First-principles data

Within TASK, YGaF<sub>6</sub> in Fm-3m, no. 225 ((001) in-plane biaxial strain of -1%) is found to have a computed bandgap of 10.32 eV.
Ba<sub>2</sub>SeH<sub>2</sub> in P-3m1, no. 164 was studied in BEEF-vdW, where its reciprocal of the direction-averaged inverse hole effective mass equals 0.754 mₑ, its Voigt–Reuss–Hill shear modulus equals 18.17 GPa, its E<sub>VRH</sub> equals 45.21 GPa, its elastic stiffness constant C<sub>11</sub> equals 50.42 GPa and its elastic stiffness constant C<sub>12</sub> equals 15.45 GPa.